Relaxed structures from a DFT study of randomly placed S atoms on Al sites in CuAl2 (I4/mcm); 2.9 per 100 lattice sites, or 4% of the Al sites

They can include metastable forms, forms that only their symmetry keeps from distorting, and reference structures, such as a clean host or a free molecule. Many lattices were held, and may come from another functional. Learned potentials proposed many of the starting structures, and made any amorphous part.

A periodic cell (134 Al, 70 Cu and 6 S atoms), relaxed in PBEsol with the lattice free:
210
Lattice="-11.9825 -6.001 4.8362 -5.9776 11.9539 -4.8623 -3.023 -8.9657 -12.1141" pbc="T T T"
Cu -8.941 3.005 -15.758
Al -7.997 -0.943 -14.561
Al -9.904 0.968 -14.563
Cu -9.067 -3.001 -13.366
Cu -11.978 -0.039 -13.342
Cu -8.932 2.974 -13.347
Al -17.029 -3.972 -12.232
Al -18.965 -2.075 -12.233
Al -7 -2.015 -12.15
Al -15.908 -0.892 -12.208
Al -3.987 -6.913 -12.141
Al -14.01 -4.991 -12.142
Al -8.056 -5.027 -12.092
Al -5.085 -3.924 -12.122
Al -9.922 -0.914 -12.065
Al -14.006 0.99 -12.131
Al -8.002 0.969 -12.125
Al -10.983 1.993 -12.145
Al -9.977 4.944 -12.139
Al -11.163 -3.874 -11.985
Al -13.064 -1.977 -12.046
Al -6.994 3.95 -12.031
Cu -9.051 -2.984 -10.952
Cu -8.991 -9.006 -10.898
Cu -12 -5.993 -10.897
Cu -5.989 -5.988 -10.922
Cu -17.976 -5.938 -10.924
Cu -15.089 -2.962 -10.904
Cu -11.992 0.009 -10.913
Cu -5.996 0 -10.915
Cu -9.006 2.96 -10.902
Al -8.018 -6.946 -9.783
Al -9.948 -5.038 -9.771
Al -7.005 -3.949 -9.782
Al -5.055 -2.032 -9.774
Al -10.008 -10.982 -9.691
Al -13.006 -9.964 -9.695
Al -6.928 -9.948 -9.714
Al -11.084 -8.074 -9.717
Al -17.026 -7.99 -9.716
Al -5.039 -8.021 -9.702
Al -14.012 -6.976 -9.695
Al -15.886 -5.094 -9.725
Al -3.992 -5.05 -9.733
Al -12.997 -3.944 -9.702
Al -18.8 -3.831 -9.71
S -17.063 -2.064 -9.72
Al -11.052 -2.047 -9.669
Al -8.024 -1.014 -9.685
Al -14.012 -0.914 -9.655
Al -9.931 0.916 -9.704
Al -15.909 0.995 -9.738
Al -12.939 2.038 -9.704
Al -6.938 2.019 -9.685
Al -11.027 3.935 -9.71
Al -8.056 4.975 -9.667
Cu -12.032 -11.993 -8.482
Cu -15.031 -8.991 -8.49
Cu -8.979 -8.959 -8.486
Cu -11.984 -5.986 -8.483
Cu -6.087 -5.99 -8.481
Cu -17.964 -5.943 -8.51
Cu -8.98 -3.073 -8.487
Cu -15.004 -3.012 -8.485
Cu -17.966 -0.065 -8.492
Cu -5.993 -0.068 -8.491
Cu -11.954 -0.005 -8.482
Cu -8.99 2.936 -8.489
Cu -14.97 2.998 -8.507
Cu -5.977 6.006 -8.493
S -5.196 -3.986 -7.483
Al -16.986 1.99 -7.36
Al -14.049 -11.024 -7.291
Al -11.062 -9.991 -7.252
Al -13.003 -8.077 -7.262
Al -6.895 -8.069 -7.27
S -9.968 -6.954 -7.316
Al -15.934 -6.948 -7.293
Al -8.247 -5.229 -7.274
Al -14.013 -5.059 -7.272
Al -2.074 -5.094 -7.251
Al -6.858 -2.194 -7.282
Al -12.955 -2.031 -7.282
Al -9.935 -1.017 -7.268
Al -3.908 -0.933 -7.279
Al -8.034 0.879 -7.288
Al -13.982 0.973 -7.279
Al -11.026 2.022 -7.265
Al -5.018 1.99 -7.281
Al -12.936 3.919 -7.268
Al -6.922 3.9 -7.31
Al -9.966 4.981 -7.282
Al -8.073 6.892 -7.274
Al -17.032 -3.959 -7.209
Al -11.067 -3.911 -7.245
Al -15.876 -0.935 -7.23
Cu -12.005 -12.036 -6.056
Cu -9.001 -8.905 -6.069
Cu -11.945 -6.016 -6.07
Cu -6.07 -5.98 -6.065
Cu -8.937 -3.077 -6.07
Cu -14.98 -3.017 -6.078
Cu -5.974 -0.107 -6.083
Cu -17.956 -0.012 -6.073
Cu -11.955 -0.018 -6.061
Cu -8.976 2.95 -6.077
Cu -15.022 2.966 -6.072
Cu -12.008 5.962 -6.081
Cu -6.005 5.981 -6.081
Cu -8.97 8.961 -6.074
Cu -15.005 -9.016 -6.044
Cu -2.938 -2.967 -6.028
Al -6.927 1.99 -4.966
Al -5.029 3.94 -4.955
Al -8.078 5.044 -5.002
Al -14.019 -6.98 -4.865
Al -15.922 -5.074 -4.852
Al -4.004 -5.022 -4.881
Al -12.933 -3.964 -4.865
Al -17.022 -2.055 -4.85
Al -11.01 -2.059 -4.86
Al -13.976 -0.99 -4.852
Al -8.018 -0.99 -4.87
Al -15.859 0.894 -4.861
Al -3.995 0.989 -4.855
Al -12.924 2.039 -4.875
Al -17.124 3.801 -4.861
Al -14.019 5.005 -4.853
Al -9.999 6.945 -4.925
Al -6.882 8.06 -4.934
Al -14.09 -12.909 -4.837
Al -12.991 -10.001 -4.837
Al -11.098 -8.087 -4.821
Al -8.02 -6.927 -4.757
Al -9.945 -5.021 -4.76
Al -6.954 -3.941 -4.764
Al -4.998 -2.036 -4.783
Al -2.09 -0.881 -4.831
Al -9.918 0.955 -4.835
S -18.844 2.041 -4.816
Al -11 3.945 -4.842
Cu -11.991 -6.01 -3.652
Cu -14.986 -3.004 -3.662
Cu -14.992 2.965 -3.664
Cu -11.959 5.982 -3.652
Cu -6.021 5.978 -3.673
Cu -15.04 -9.031 -3.605
Cu -5.981 -5.982 -3.637
Cu -8.995 -2.982 -3.619
Cu -2.959 -2.992 -3.633
Cu -11.962 0.012 -3.643
Cu -5.998 0.041 -3.639
Cu -3.059 3.018 -3.647
Cu -8.925 3.06 -3.645
Cu -8.937 8.898 -3.648
Al -12.954 -8.049 -2.494
Al -12.899 3.918 -2.466
Al -15.937 4.998 -2.466
Al -3.931 5.104 -2.462
Al -14.024 6.903 -2.459
Al -11.072 8.064 -2.463
Al -9.965 -6.95 -2.403
Al -14.005 -5.037 -2.45
Al -8.062 -5.04 -2.415
Al -11.042 -3.967 -2.404
Al -5.037 -3.938 -2.429
Al -12.929 -2.053 -2.442
Al -6.944 -2.021 -2.426
Al -15.909 -0.962 -2.433
Al -9.949 -0.967 -2.435
Al -3.962 -0.939 -2.395
Al -14.001 0.939 -2.437
Al -8.072 0.928 -2.449
Al -2.074 0.966 -2.43
Al -16.967 2.017 -2.378
Al -10.965 2.054 -2.432
Al -5.165 2.162 -2.439
S -6.914 3.881 -2.392
Al -9.872 5.178 -2.426
S -8.109 6.901 -2.45
Al -0.956 -2.006 -2.349
Cu -12 -6.053 -1.215
Cu -14.956 -3.021 -1.245
Cu -8.999 -2.99 -1.199
Cu -11.96 -0.004 -1.228
Cu -6.021 0.055 -1.222
Cu -14.922 2.959 -1.24
Cu -3.052 3.028 -1.241
Cu -8.924 3.05 -1.224
Cu -11.966 6 -1.231
Al -9.97 -5.052 -0.002
Al -12.971 -3.984 -0.009
Al -6.961 -3.947 -0.015
Al -11.061 -2.073 -0.002
Al -5.026 -2.037 -0.017
Al -14.03 -0.97 -0.039
Al -8.041 -0.954 0.005
Al -2.035 -0.957 0.04
Al -15.927 0.949 -0.013
Al -9.932 0.967 -0.011
Al -3.952 0.956 -0.044
Al -12.889 2.05 -0.015
Al -16.949 3.966 -0.04
Al -6.942 2.008 0.066
Cu -12.005 -6.037 1.201
Cu -9.002 -3.009 1.209
Cu -11.993 -0.017 1.189
Al -11.072 -3.953 2.388
Al -12.972 -2.043 2.388
Cu -12.016 -5.974 3.627

A periodic cell (134 Al, 70 Cu and 6 S atoms), relaxed in PBEsol with the lattice free:
210
Lattice="-2.9862 -3.0411 -12.1674 -3.0137 -14.9928 2.3882 -14.9254 2.9792 2.447" pbc="T T T"
Cu -5.963 -6.04 -10.952
Cu -8.996 -3.062 -10.913
Cu -3.004 -3.045 -10.928
Al -6.901 -9.981 -9.842
Al -11.122 -8.211 -9.751
Al -5.014 -8.072 -9.762
Al -8.028 -6.986 -9.788
Al -7.996 -13.014 -9.735
Al -9.863 -11.103 -9.744
Al -9.939 -5.092 -9.711
Al -3.921 -5.075 -9.735
Al -12.925 -4.073 -9.725
Al -6.935 -4.003 -9.712
Al -5.003 -2.065 -9.693
Al -14.006 -1.087 -9.7
Al -11.063 -2.14 -9.637
Cu -5.964 -12.056 -8.57
Cu -9.028 -9.009 -8.575
Cu -8.979 -15.031 -8.532
Cu -12.05 -11.957 -8.53
Cu -14.877 -9.15 -8.508
Cu -17.912 -6.08 -8.523
Cu -11.963 -6.1 -8.515
Cu -5.968 -6.028 -8.529
Cu -14.931 -3.088 -8.49
Cu -8.974 -3.035 -8.495
Cu -2.98 -3.011 -8.496
Al -7.89 -10.898 -7.455
Al -6.853 -14.163 -7.429
Al -5.031 -9.988 -7.443
Al -6.974 -8.053 -7.423
Al -3.877 -6.928 -7.396
Al -11.017 -16.008 -7.346
Al -18.922 -14.151 -7.305
Al -12.892 -14.107 -7.298
S -15.952 -13.064 -7.259
Al -10.056 -13.066 -7.345
Al -19.976 -11.154 -7.316
Al -16.995 -9.984 -7.308
Al -18.868 -8.099 -7.335
Al -15.887 -7.057 -7.299
Al -9.937 -7.007 -7.318
Al -14.003 -5.122 -7.289
Al -8.014 -5.091 -7.308
Al -16.956 -4.022 -7.313
Al -11.019 -4.018 -7.297
Al -4.995 -4.004 -7.287
Al -12.909 -2.077 -7.267
Al -6.954 -2.12 -7.283
Al -15.897 -1.041 -7.283
Al -9.929 -1.016 -7.266
Al -14.212 -11.315 -7.229
Al -10.961 -9.977 -7.222
Al -12.897 -8.09 -7.225
Cu -14.957 -15.024 -6.091
Cu -8.991 -15.035 -6.09
Cu -17.9 -12.055 -6.093
Cu -11.994 -12.025 -6.11
Cu -5.957 -11.947 -6.125
Cu -14.928 -9.106 -6.09
Cu -8.908 -9.018 -6.102
Cu -5.953 -6.078 -6.106
Cu -17.913 -6.037 -6.092
Cu -11.959 -6.038 -6.08
Cu -14.929 -3.052 -6.073
Cu -8.984 -3.079 -6.079
Cu -2.985 -2.951 -6.074
Cu -11.954 -0.029 -6.057
S -8.311 -12.563 -5.768
Al -6.955 -15.938 -4.897
Al -11.076 -14.11 -4.864
Al -5.006 -13.983 -4.893
Al -19.902 -13.061 -4.891
Al -3.846 -11.06 -4.919
Al -18.874 -10.01 -4.896
Al -12.894 -9.985 -4.865
Al -6.757 -9.777 -4.896
Al -16.969 -8.078 -4.874
Al -10.97 -8.06 -4.878
S -5.073 -8.032 -4.927
Al -14.004 -6.991 -4.867
Al -8.055 -6.951 -4.889
Al -9.948 -5.067 -4.864
Al -3.901 -4.983 -4.864
Al -12.892 -3.993 -4.877
Al -6.934 -4.04 -4.889
Al -8.073 -1.033 -4.857
Al -17.018 -14.114 -4.834
Al -13.96 -12.996 -4.786
Al -15.886 -11.067 -4.781
Al -9.939 -11.022 -4.835
Al -15.895 -5.067 -4.849
Al -10.994 -2.068 -4.843
Al -5.057 -2.115 -4.846
Al -16.931 -2.037 -4.838
Al -13.969 -1.008 -4.842
Al -15.857 0.921 -4.833
Cu -9.08 -15.14 -3.674
Cu -17.929 -12.037 -3.656
Cu -11.91 -12.021 -3.664
Cu -5.841 -11.837 -3.711
Cu -14.929 -9.016 -3.651
Cu -8.897 -9.034 -3.68
Cu -2.962 -8.969 -3.682
Cu -5.95 -6.05 -3.683
Cu -17.965 -6.014 -3.663
Cu -11.955 -6.027 -3.654
Cu -8.953 -3.055 -3.654
Cu -14.902 -3.02 -3.649
Cu -2.969 -2.953 -3.636
Cu -11.95 -0.021 -3.63
Al -7.253 -13.718 -3.043
Al -4.966 -15.977 -2.464
Al -9.937 -13.028 -2.456
Al -3.834 -12.899 -2.48
Al -7.96 -11.021 -2.486
Al -11.008 -9.949 -2.47
Al -12.919 -8.041 -2.453
Al -15.886 -6.972 -2.457
Al -9.896 -6.984 -2.463
Al -5.001 -3.987 -2.461
Al -12.92 -14.059 -2.433
Al -15.891 -12.968 -2.431
Al -13.968 -11.07 -2.44
Al -16.931 -10.011 -2.424
Al -4.957 -9.936 -2.406
Al -6.93 -8.052 -2.4
Al -3.858 -6.907 -2.42
Al -13.975 -5.069 -2.432
Al -7.987 -5.062 -2.443
Al -1.968 -4.984 -2.439
Al -16.914 -3.951 -2.442
Al -10.992 -3.98 -2.444
Al -12.879 -2.064 -2.41
Al -6.937 -2.097 -2.413
Al -15.874 -0.985 -2.428
Al -9.924 -1.014 -2.428
Al -13.974 0.913 -2.404
Al -4.039 -1.052 -2.349
Cu -9.057 -15.097 -1.263
Cu -5.897 -11.953 -1.27
Cu -2.963 -8.987 -1.254
Cu -5.928 -6.008 -1.262
Cu -17.939 -12.007 -1.211
Cu -11.912 -12.027 -1.228
Cu -14.912 -9.019 -1.219
Cu -8.964 -9.03 -1.23
Cu -11.927 -6.038 -1.222
Cu -14.9 -3.017 -1.215
Cu -8.958 -3.009 -1.217
Cu -2.988 -3.001 -1.202
Cu -11.931 -0.028 -1.199
Cu -5.989 -0.027 -1.199
S -6.006 -14.254 -1.129
Al -9.945 -11.022 -0.07
Al -6.89 -9.914 -0.065
Al -11.042 -8.11 -0.089
Al -7.983 -6.962 -0.093
Al -9.909 -5.037 -0.077
Al -11.064 -14.104 -0.038
Al -13.963 -12.996 -0.029
Al -15.858 -11.068 -0.026
Al -3.934 -11.053 -0.001
Al -12.929 -10.026 -0.024
Al -16.888 -8.006 -0.007
Al -4.991 -8.04 -0.037
Al -13.956 -6.996 -0.006
Al -2.013 -6.973 -0.027
Al -15.842 -5.063 -0.012
Al -3.924 -5.056 -0.004
Al -12.876 -4.004 -0.007
Al -6.957 -4.007 -0.013
Al -0.935 -3.965 -0.013
Al -10.988 -2.074 0.003
Al -13.963 -0.999 0.013
Al -8.034 -0.994 0.032
Al -1.996 -0.987 -0.003
Al -15.848 0.933 0.031
Al -9.932 0.938 0.036
Al -5.056 -2.069 0.067
S -8.34 -12.649 0.822
Cu -17.859 -12.041 1.213
Cu -11.938 -12.037 1.215
Cu -6.031 -11.947 1.181
Cu -14.929 -9.042 1.224
Cu -8.954 -8.979 1.196
Cu -2.979 -9.036 1.174
Cu -11.883 -6.048 1.218
Cu -6.004 -6.024 1.18
Cu -8.972 -3.075 1.23
Cu -14.898 -3.047 1.217
Cu -11.949 -0.059 1.235
Al -4.033 -13.023 2.32
Al -11.01 -10.011 2.346
Al -15.893 -13.012 2.438
Al -14.009 -11.089 2.372
Al -16.979 -10.026 2.425
Al -12.94 -8.066 2.386
Al -15.865 -6.984 2.417
S -9.83 -6.927 2.368
Al -13.927 -5.082 2.43
Al -11.037 -3.964 2.446
Al -12.909 -2.058 2.445
Al -10.052 -13.064 2.53
Al -7.958 -10.892 2.466
Al -13.966 0.925 2.474
Al -6.889 -14.121 2.557
Cu -17.929 -12.055 3.635
Cu -11.993 -11.999 3.661
Cu -14.956 -9.042 3.651

A periodic cell (134 Al, 70 Cu and 6 S atoms), relaxed in PBEsol with the lattice free:
210
Lattice="12.0127 -6.0022 -0.016 -3.0099 -8.9846 12.1204 -2.9724 -8.9739 -12.1035" pbc="T T T"
Cu -2.953 -9.017 -10.87
Al 3.969 -12.951 -9.67
Al 2.061 -11.036 -9.653
Al 6.916 -14.042 -9.61
Al -0.867 -9.892 -9.639
Cu 2.993 -14.97 -8.468
Cu -0.014 -11.972 -8.474
Cu 6.017 -11.994 -8.461
Cu -2.991 -9.027 -8.453
Cu 3.029 -8.984 -8.471
Al 6.938 -16.001 -7.275
Al -0.965 -13.975 -7.258
Al 5.04 -14.029 -7.255
Al 8.052 -12.976 -7.269
Al 2.046 -12.932 -7.261
Al 3.974 -11.035 -7.273
Al 6.965 -9.962 -7.256
Al 0.985 -9.934 -7.263
Al -1.995 -11.029 -7.179
Al -0.949 -8.044 -7.238
Cu 3.003 -14.972 -6.054
Cu 8.985 -15.019 -6.062
Cu 3.027 -8.987 -6.055
Cu 0.021 -5.992 -6.051
Cu 6.004 -18.028 -6.049
Cu 0.04 -11.964 -6.041
Cu 6.014 -12.001 -6.05
Al 6.958 -14.05 -4.86
Al 3.972 -12.937 -4.858
Al 0.965 -8.051 -4.863
Al -2.045 -6.962 -4.861
Al 3.982 -6.964 -4.864
Al 7.035 -20.045 -4.754
Al 8.069 -17.053 -4.823
Al 2.031 -16.946 -4.836
Al 5.05 -15.967 -4.848
Al -0.895 -15.847 -4.818
Al 1.009 -13.976 -4.828
Al -1.996 -12.929 -4.841
Al 8.048 -11.056 -4.847
Al 2.073 -11.026 -4.844
Al 5.057 -9.958 -4.835
Al -0.952 -9.929 -4.822
Al 6.966 -8.055 -4.836
Al -0.984 -3.994 -4.839
Cu 6.021 -18.028 -3.634
Cu 0.107 -17.875 -3.599
Cu 3.033 -14.967 -3.632
Cu 9.004 -14.968 -3.635
Cu -2.91 -14.945 -3.606
Cu 0.042 -11.959 -3.625
Cu 6.019 -12.004 -3.63
Cu 3.015 -8.991 -3.635
Cu 9 -9.028 -3.628
Cu -0.007 -6.029 -3.642
Al 6.98 -15.979 -2.494
Al 5.059 -14.032 -2.489
Al 8.088 -12.906 -2.466
Al 3.893 -5.163 -2.501
Al 5.028 -19.969 -2.424
Al 2.094 -18.903 -2.372
Al -1.989 -16.982 -2.397
Al 4.012 -16.988 -2.389
Al 1.024 -15.886 -2.359
Al -0.914 -13.999 -2.415
Al -3.877 -12.874 -2.417
Al 2.068 -12.933 -2.415
Al -1.998 -10.986 -2.424
Al 3.984 -11.028 -2.428
Al 10.007 -11.033 -2.43
Al 6.989 -9.967 -2.409
Al 0.976 -9.936 -2.412
Al 5.06 -8.062 -2.432
Al 11.08 -8.088 -2.445
Al -0.957 -8.043 -2.413
Al 1.999 -7.018 -2.426
Al 8.052 -6.979 -2.446
Al 0.977 -4.009 -2.426
S 6.649 -21.568 -1.486
Cu 3.04 -20.978 -1.192
Cu 0.046 -17.958 -1.197
Cu 6.05 -17.951 -1.191
Cu -2.963 -14.976 -1.188
Cu 3.087 -14.958 -1.193
Cu 9.001 -14.972 -1.215
Cu 0.013 -11.973 -1.209
Cu 6.02 -12.017 -1.202
Cu 3.031 -8.992 -1.209
Cu 9.061 -8.972 -1.192
Cu 0.042 -6.01 -1.216
Cu 6.034 -6.03 -1.204
Cu 3.048 -3.017 -1.219
Al 9.968 -6.931 -0.051
Al -0.908 -3.974 -0.068
Al 1.037 -2.031 -0.073
Al 3.996 -18.917 0.007
Al 8.115 -17.07 -0.004
Al 2.101 -17.002 0.023
Al -0.925 -15.938 0.028
Al 5.207 -15.81 0.014
S 7.008 -14.062 -0.031
Al 1.001 -14.023 0.002
Al -2 -12.956 0.016
Al 3.937 -12.888 0.023
Al 2.052 -11.006 -0.002
Al 8.092 -10.996 -0.026
Al -0.931 -9.924 -0.007
Al 5.071 -9.942 -0.015
Al 0.985 -8.008 0.027
Al 7.024 -8.047 0.016
Al -1.966 -6.919 -0.007
Al 3.999 -6.936 -0.015
Al 8.067 -5.072 0.035
Al 2.063 -5.012 0.019
Al 4.918 -22.058 0.144
Al 1.05 -19.947 0.057
Al 7.109 -19.868 0.14
Al -1.967 -18.937 0.065
Al -3.836 -17.097 0.143
Cu 2.989 -20.955 1.241
Cu 0.059 -17.983 1.23
Cu 6.022 -17.936 1.231
Cu 3.075 -14.972 1.218
Cu 0.037 -11.98 1.201
Cu 6.006 -11.967 1.229
Cu -2.972 -9.02 1.212
Cu 3.026 -8.963 1.204
Cu 6.046 -6.033 1.213
Cu 0.047 -5.94 1.228
Cu 2.939 -2.955 1.229
Cu -2.971 -14.983 1.256
Cu 9.081 -9.005 1.26
Al 8.028 -13.002 2.333
Al -2.044 -11.072 2.338
Al 9.955 -11.111 2.343
S 11.132 -8 2.275
Al 4.036 -4.958 2.324
Al 5.061 -20.037 2.442
Al 3.992 -17.011 2.422
Al 1 -15.926 2.429
Al -0.933 -14.022 2.441
Al 2.085 -12.945 2.416
Al 3.977 -11.005 2.425
Al 0.968 -9.921 2.416
Al 6.928 -9.917 2.353
Al -0.959 -7.991 2.424
Al 5.018 -8.005 2.429
Al 2.109 -6.865 2.384
Al 0.833 -3.802 2.426
Al 2.083 -18.919 2.482
Al -1.971 -16.995 2.452
Al -5.025 -15.956 2.454
Al 6.969 -15.975 2.503
Al 5.053 -14.036 2.488
Al -3.923 -12.93 2.544
Al 7.996 -7.008 2.476
Cu 3.022 -14.983 3.649
Cu 8.991 -14.945 3.614
Cu 0.028 -11.982 3.61
Cu 6.044 -11.997 3.641
Cu 2.984 -8.961 3.63
Cu -0.05 -5.923 3.636
Cu 6.007 -18.027 3.656
Cu -2.984 -14.999 3.669
Cu 8.92 -9.13 3.672
Al 2.131 -11.1 4.744
Al -1.117 -10.062 4.713
Al 1.037 -7.87 4.723
Al 0.985 -14.013 4.831
Al -2.027 -12.938 4.848
Al 4.962 -9.949 4.846
Al 3.916 -6.927 4.846
Al 6.953 -20.072 4.851
Al 2.057 -17.02 4.852
Al 8.042 -17.044 4.873
Al 5.032 -15.994 4.859
Al -0.933 -15.923 4.869
Al 6.932 -14.104 4.867
Al 4.012 -12.974 4.863
Al 6.887 -8.038 4.862
Al -2.156 -6.842 4.865
Al -0.939 -3.943 4.939
S 8.041 -11.147 4.95
Cu 5.996 -18.017 6.072
Cu 3.009 -14.984 6.063
Cu 0.008 -11.981 6.051
Cu 6.024 -11.987 6.062
Cu -2.988 -8.965 6.053
Cu 2.944 -8.982 6.088
Cu -0.043 -6.024 6.069
S 0.549 -9.583 6.366
Al 5.079 -14.068 7.22
Al 6.976 -16.001 7.258
Al -0.971 -14.055 7.257
Al 2.023 -12.955 7.278
Al 8.057 -13.014 7.346
Al -2.108 -11.097 7.267
Al 3.956 -11.006 7.284
Al 6.873 -9.886 7.318
Al -1.055 -7.944 7.427
Cu 2.996 -14.991 8.482
Cu -0.074 -12.067 8.467
Cu 6.023 -11.979 8.476
Cu -3.015 -9.081 8.48
Al 1.827 -10.793 9.347
Al 4.113 -13.073 9.595
Al 6.937 -14.095 9.668
Al -0.938 -9.956 9.653
Cu -2.974 -9.008 10.908
S 2.382 -12.406 11.094
